First-principles data

## Y2ZnIn, (110)-oriented film, ~10 Å thick, outermost In replaced by Pb
HSE06 hybrid DFT results
workfunction: 3.67 eV

## monoclinic InGaTe3 (space group No. 9), (010) slab, 19.2 Å thick
HSE12s results
remark: doubtful: it includes the strain energy of another functional's geometry
specific surface energy: 0.25 J m-2

## monoclinic Co2Ag2Cu3 (space group No. 12), (001) slab, 11.8 Å thick
DFT (PBEsol) results
specific surface energy: 1.42 J m-2

## MgB2F8 (space group C2/m), sheet, 2 layers
PBEsol+D3(BJ) results
ionisation energy: 10.41 eV